Sr3Mg2Li2As4 (space group P-3m1)
functional: BEEF-vdW
formation energy: -1.01 eV per atom